crystal; symmetry; case; functional; remark; result; experiment
GaAl2PAs2; Cm, no. 8; -1.5% biaxial strain in the (001) plane; AM05; -; theoretical minimum vertical band gap 1.586 eV; -
InGaAlAs3; P3m1; -; DFT (PBE); -; atomic volume 26 Å3/atom; -
GeCSi10; Cm, no. 8; -; PET-MAD-S 1.6 (machine-learned potential); -; frequency of the lowest Γ-point optical mode (negative values denote imaginary frequencies) 115.2 cm^-1; -
Ti2Mo2Co5Ni; P4/mmm; -; WC; -; "electronic density of states near the Fermi level (within about 0.2 eV) 1.048 states/eV per atom; spin polarisation of the electronic states near the Fermi level 5.00 %; largest local magnetic moment (spin contribution) 1.332 μ_B"; -
ZrTiSn2S4Se4; P3m1, no. 156; -; rev-vdW-DF2; -; formation enthalpy -0.9 eV per atom; -
Pb3SnTe4; P4/mmm, no. 123; -; DFT (PBEsol); -; atomic volume 33 Å3/atom; -
BaSeO4; F-43m, no. 216; -; MACE-MPA-0 (machine-learned potential); -; formation enthalpy -1.7 eV per atom; BaSeO4 (Pnma): formation enthalpy -1146.4 kJ/mol (single crystal, 298.15 K)
Na5H7Se4O18; P-1, no. 2; +2.4% biaxial strain in the (010) plane; HSE06@PBE; -; theoretical minimum vertical band gap 5.656 eV; -
RbKAl2H8; Cmmm; -; rVV10; -; theoretical bandgap energy 2.5 eV; -
1T-HfSe2; P-3m1, no. 164; -; DFT-LDA; without LO-TO splitting; ω_max(Γ) 221 cm^-1; -
Rb3Na2Br5; I4/mmm, no. 139; -; DFT (PBE); -; "a-axis lattice constant 4.773 Å; c-axis length 33.13 Å; density 3.088 g/cm³; average nearest-neighbor distance 3.222 Å; min. Na–1NN distance 3.108 Å; longest Na bond length in the first coordination shell 3.375 Å"; -
alpha-LiAlO2; R-3m, no. 166; +1.6% uniaxial strain along [1-100]; DFT-LDA; -; theoretical bandgap energy 5.9 eV; -
GaAlN2; R3m, no. 160; +3% biaxial strain in the (0001) plane; DFT (PBE); -; "directional harmonic mean hole mass ⟨1/mh*⟩⁻¹ 0.556 m_e; strain energy 25.88 meV atom⁻¹; average in-plane stress (tensile positive) 11.84 GPa"; -
Mn4PbO8; C2/m, no. 12; -; PBE+U; -; atomic volume 13 Å3/atom; -
Mg2Zn3O5; C2/m, no. 12; +1.5% shear strain between [010] and [100]; DFT (PBE); -; theoretical bandgap energy 1.6 eV; Zn0.6Mg0.4O (alloy, wurtzite, P63mc): optical gap 4.35 eV (film, 298 K, direct-gap plot, excitonic edge, barrier layer, optical transmittance)
Sr2NiCoO6; P4/mmm, no. 123; -3.6% biaxial strain in the (100) plane, other dimensions held; DFT (PBEsol); -; "average nearest-neighbor distance 1.984 Å; min. Ni–1NN distance 1.843 Å; longest Ni bond length in the first coordination shell 1.856 Å"; -